Calculated properties

B2 cobalt monoaluminide by r²SCAN+rVV10 → density 6.31 g/cm³, energy above competing phases -102 meV/atom, cohesive energy 4.90 eV/atom, states at Fermi level 0.18 per eV per atom [observed: density = 6.1 g/cm³]
orthorhombic Mg₃Ni₂Hg₂ (Cmmm) by r²SCAN+rVV10 → magnetic moment 0.00 μB/atom
orthorhombic Hf₄GaC₂ (Cmcm) by r2SCAN → volume 15.7 Å³/atom
BaRhSn (Pnma) by r2SCAN → formation energy -0.58 eV/atom
orthorhombic SrGa₂B₂O₇ (Cmcm) by r²SCANh → electronic permittivity 2.91, lowest optical vibration at Γ 66 cm⁻¹, highest vibration at Γ, with the longitudinal shift 1469 cm⁻¹
tetragonal Ga₄SnSb₂Se (I-42m), temperature: 300, mass of: Se, mass: 127.6 by Boltzmann equation in r²SCAN+rVV10, with Se's mass set to 127.6 → mean lattice thermal conductivity at 300 K by the Boltzmann equation in r2SCAN, with one element's mass changed 12.15 W/(m K), lattice thermal conductivity in its best direction at 300 K by the Boltzmann equation in r2SCAN, with one element's mass changed 12.65 W/(m K), lattice thermal conductivity in its worst direction at 300 K by the Boltzmann equation in r2SCAN, with one element's mass changed 11.14 W/(m K), ratio of the best direction's lattice thermal conductivity to the worst's at 300 K by the Boltzmann equation in r2SCAN, with one element's mass changed 1.14, mean lattice thermal conductivity with one isotope of each element at 300 K by the Boltzmann equation in r2SCAN, with one element's mass changed 12.35 W/(m K), mean width of the phonons, as a share of their frequency, at 300 K by the Boltzmann equation in r2SCAN, with one element's mass changed 0.95 %
LiLuF4 (I41/a), (213) surface by r2SCAN → surface energy 0.70 J/m2
triclinic NaNdBr₄(11-1) surface (P-1) by r²SCAN+rVV10 (remark: 4f levels left out) → ionization potential 7.28 eV